the study of a defect (r2SCAN, against HSE06's band edges, with one trapped carrier's self-interaction removed) predicts that Na at the Ca position (NaCa) in CaO3 (space group Aea2, No. 41) has a defect's formation energy in mid-gap, under the growth that favours it of -1.06 eV and a defect's formation energy in mid-gap on its cheapest site, under the growth that favours it of -1.06 eV.
the study of a defect (r2SCAN+rVV10, against HSE06's band edges) predicts that Tl at the Mg position (TlMg) in Zn4MgTe5 (space group P3m1, No. 156) has a defect's formation energy in mid-gap, under the growth that favours it of 1.00 eV.
the study of a defect (r2SCAN, against HSE06's band edges) gives interstitial Cl in CaLaAl3O7 (space group P21) a defect's formation energy in mid-gap, under the growth that favours it of 2.44 eV and a mid-gap cost of interstitial Cl from its element of 0.73 eV.
the study of a defect (r2SCAN+rVV10, against HSE06's band edges) gives Ge at the S position (GeS) in Ag2S3 (space group Fdd2, No. 43) a defect's formation energy in mid-gap, under the growth that favours it of 1.34 eV.
the study of a defect (r2SCAN+rVV10, against HSE06's band edges) gives vanadium at the Sn position in tritin tetroxide (space group P2_1/c, No. 14) a defect's formation energy in mid-gap, under the growth that favours it of 0.65 eV.
the study of a defect (r2SCAN+rVV10, against HSE06's band edges, with one trapped carrier's self-interaction removed) predicts that Mo at the Se position (MoSe) in Au2Se3O10 (space group Cmc2_1, No. 36) has a defect's formation energy in mid-gap, under the growth that favours it of 0.53 eV.
the study of a defect (r2SCAN, against HSE06's band edges) predicts that a Co interstitial defect (Co_i) in orthorhombic yttrium tungstate (space group Pbcn, No. 60) has a defect's formation energy in mid-gap, under the growth that favours it of 1.11 eV and an interstitial's formation energy in mid-gap, from its element of 0.93 eV.
the study of a defect (r2SCAN, against HSE06's band edges, with one trapped carrier's self-interaction removed) predicts that a Cl interstitial defect (Cl_i) in PZT 40/60 (space group Pmm2, No. 25) has a defect's formation energy in mid-gap, under the growth that favours it of 2.65 eV and an interstitial's formation energy in mid-gap, from its element of 0.98 eV.
the study of a defect (r2SCAN, against HSE06's band edges) gives C at the P position (CP) in beta-cadmium diphosphide (space group P4_32_12, No. 96) a defect's formation energy in mid-gap, under the growth that favours it of 2.13 eV.
the study of a defect (r2SCAN+rVV10, against HSE06's band edges) predicts that interstitial S in InAsS3 (space group Cmc21) has a defect's formation energy in mid-gap, under the growth that favours it of 0.96 eV and an interstitial's formation energy in mid-gap, from its element of 0.96 eV.
the study of a defect (r2SCAN, against HSE06's band edges) predicts that interstitial Mg in CdZn3Se4 (space group P-43m) has a defect's formation energy in mid-gap, under the growth that favours it of 1.15 eV and an interstitial's formation energy in mid-gap, from its element of -0.27 eV.
the study of a defect (r2SCAN, against HSE06's band edges) predicts that Ni at the Al position (NiAl) in sapphire (alumina) has a defect's formation energy in mid-gap, under the growth that favours it of -0.35 eV.
the study of a defect (r2SCAN, against HSE06's band edges) predicts that a H interstitial defect (H_i) in AlAg2BS4 (space group I-4, No. 82) has a defect's formation energy in mid-gap, under the growth that favours it of 1.76 eV.
the study of a defect (r2SCAN, against HSE06's band edges) gives Mg at the Si position (MgSi) in 24R-silicon carbide a defect's formation energy in mid-gap, under the growth that favours it of 3.60 eV.
the study of a defect (r2SCAN+rVV10, against HSE06's band edges) gives P on S's site in realgar (As4S4) (space group P21/c) a defect's formation energy in mid-gap, under the growth that favours it of 0.89 eV.
the study of a defect (r2SCAN, against HSE06's band edges) gives Fe at the Sc position (FeSc) in Hf3Sc4O12 (space group P-1, No. 2) a defect's formation energy in mid-gap, under the growth that favours it of 0.65 eV.
the study of a defect (r2SCAN, against HSE06's band edges) predicts that Mg at the Er position (MgEr) in BiErBa2O6 (space group C2/m, No. 12) has a defect's formation energy in mid-gap, under the growth that favours it of 0.13 eV.
the study of a defect (r2SCAN+rVV10, against HSE06's band edges) predicts that Cl on Se's site in Ge4SeS3 (space group P-1) has a defect's formation energy in mid-gap, under the growth that favours it of 0.83 eV.
the study of a defect (r2SCAN+rVV10, against HSE06's band edges) predicts that Ni at the Si position (NiSi) in SiSeS (space group P2_1/c, No. 14) has a defect's formation energy in mid-gap, under the growth that favours it of 1.72 eV.
the study of a defect (r2SCAN, against HSE06's band edges) gives a S interstitial defect (S_i) in AlGa3P4 (space group I-42m, No. 121) a defect's formation energy in mid-gap, under the growth that favours it of 3.27 eV and an interstitial's formation energy in mid-gap, from its element of 2.19 eV.
the study of a defect (r2SCAN, against HSE06's band edges) gives a Cl interstitial defect (Cl_i) in Al2Ge2O7 (space group C2/c, No. 15) a defect's formation energy in mid-gap, under the growth that favours it of 3.12 eV and an interstitial's formation energy in mid-gap, from its element of 1.92 eV.
the study of a defect (r2SCAN, against HSE06's band edges) predicts that a missing S atom (VS) in GeSi2S6 (space group C2/c, No. 15) has a defect's formation energy in mid-gap, under the growth that favours it of 1.32 eV.
the study of a defect (r2SCAN, against HSE06's band edges) gives Hg at the Ga position (HgGa) in gallium nitride a defect's formation energy in mid-gap, under the growth that favours it of 4.82 eV.
the study of a defect (r2SCAN, against HSE06's band edges) gives interstitial O in AgPS (space group Pnma) a defect's formation energy in mid-gap, under the growth that favours it of 0.68 eV and an interstitial's formation energy in mid-gap, from its element of -2.25 eV.
the study of a defect (r2SCAN, against HSE06's band edges, with one trapped carrier's self-interaction removed) predicts that Zn at the Sn position (ZnSn) in ilmenite-type magnesium metastannate has a defect's formation energy in mid-gap, under the growth that favours it of 2.63 eV.
the study of a defect (r2SCAN, against HSE06's band edges) gives interstitial Mg in GeSi3 (space group P-4m2) a defect's formation energy in mid-gap, under the growth that favours it of 2.30 eV and an interstitial's formation energy in mid-gap, from its element of 1.77 eV.
the study of a defect (r2SCAN, against HSE06's band edges, with one trapped carrier's self-interaction removed) gives Na at the Zn position (NaZn) in ZnMgSi2As4 (space group I-4, No. 82) a defect's formation energy in mid-gap, under the growth that favours it of 0.73 eV and a defect's formation energy in mid-gap on its cheapest site, under the growth that favours it of 0.73 eV.
the study of a defect (r2SCAN, against HSE06's band edges) gives a Zn interstitial defect (Zn_i) in Hf3Sr2O8 (space group C2/m, No. 12) a defect's formation energy in mid-gap, under the growth that favours it of 0.90 eV and an interstitial's formation energy in mid-gap, from its element of 0.90 eV.
the study of a defect (r2SCAN+rVV10, against HSE06's band edges) predicts that Mn at the Sn position (MnSn) in 4H-tin disulfide has a defect's formation energy in mid-gap, under the growth that favours it of 0.28 eV.
the study of a defect (r2SCAN, against HSE06's band edges, with one trapped carrier's self-interaction removed) predicts that B on Si's site in SiO2 (space group Cm) has a defect's formation energy in mid-gap, under the growth that favours it of 1.14 eV.
the study of a defect (r2SCAN, against HSE06's band edges) gives Rh on Cu's site in Cu3PSe2S2 (space group Pmn21) a defect's formation energy in mid-gap, under the growth that favours it of 2.55 eV and a defect's formation energy in mid-gap on its cheapest site, under the growth that favours it of 2.55 eV.
the study of a defect (r2SCAN+rVV10, against HSE06's band edges) gives a H interstitial defect (H_i) in sodium yttrium bromide (space group P2_1/c, No. 14) a defect's formation energy in mid-gap, under the growth that favours it of 2.16 eV.